| crystal | symmetry | system | functional | remark | result |
|---|---|---|---|---|---|
| AlSe | R3m | - | r2SCAN, without spin-orbit coupling, over all directions | - | electron effective mass 0.55 m_e |
| Pd6Ag3Sb | P2_1/m, #11 | - | r2SCAN | - | density 11.05 g/cm³; energy above competing phases 19 meV/atom; cohesive energy 3.77 eV/atom; states at Fermi level 0.32 per eV per atom |
| ThPt2 | I4/mmm, #139 | - | r2SCAN+rVV10 | - | shear modulus 70 GPa; Young's modulus 184 GPa |
| KSn3Te4 | Cmmm, #65 | (201) face | r2SCAN+rVV10 | - | surface energy 0.28 J/m2 |
| La2Sb3O9H3 | Pnma, #62 | - | r2SCAN | - | density 5.61 g/cm³; energy above competing phases 338 meV/atom; cohesive energy 4.55 eV/atom |
| Zn2GeSiN4 | P2_1, #4 | Ti on the Zn site | the study of a defect in HSE06 (with r2SCAN's lattice and size correction) | - | defect's donor level by HSE06, below the conduction-band bottom 0.65 eV; defect's deepest level by HSE06, from the nearer band edge 1.80 eV |
| ZrW24Mo7 | Fm-3m, #225 | (110) face | r2SCAN | - | surface energy 3.32 J/m2 |
| Pt3Ge4 | R-3m, #166 | O interstitial defect | r2SCAN | with the framework broken | binding energy of one added O atom 1.06 eV |
| VW17Se36 | P-6m2, #187 | - | HSE06+D3 | - | computed band gap 0.00 eV |
| ZnZrNb2O8 | P2, #3 | (111) face | r2SCAN | - | surface energy 1.17 J/m2 |
| TiFe14Al | Cmmm, #65 | - | r2SCAN | - | bulk modulus 160 GPa |
| CdZnTe2 | I-42d, #122 | As on the Te site | a hydrogen-like model (on r2SCAN+rVV10's band mass) | a hydrogen-like estimate | defect's deepest level, from the nearer band edge 0.05 eV; As's acceptor level above the valence-band top 0.05 eV |
| Zr3CTe | Cmcm, #63 | (010) face | r2SCAN | - | adsorption energy of O by r2SCAN -3.222 eV |
| Sr2CdWO6 | P21/c | (010) surface | r2SCAN | - | ionization potential 6.15 eV |
| CaMg6Ga2 | P4/mmm, #123 | - | r2SCAN | - | density 2.65 g/cm³; energy above competing phases 8 meV/atom; cohesive energy 2.20 eV/atom; states at Fermi level 0.33 per eV per atom |
| Bi8NiIn3Nb4O28 | P1, #1 | - | r2SCAN | - | formation energy -1.90 eV/atom |